crystal & case & functional & mean length of its Al-Al bonds to the surface (before the kick) [Å] & length of its F-Al bond to the surface (before the kick) [Å] & Al-F bond length within the group (before the kick) [Å] & total Bader charge of the group (before the kick) [e] & Bader charge of the kicked Al (before the kick) [e] & mean Bader charge of the Al bonded to it (before the kick) [e] \\
\hline
initially clean Al(110) with 8.9 F atoms added per nm² & recoil ejection of AlF from the surface, kick along the outward normal to the group AlF as a whole with ligands that it shared with its neighbours, which has 7 Al-Al and 1 F-Al bonds to the surface and whose Al lies 4.31 Å below the highest atom, 0.90 nm² cell at 0 K & r²SCAN & 2.79 & 1.80 & 1.84 & -0.51 & 0.41 & 0.40 \\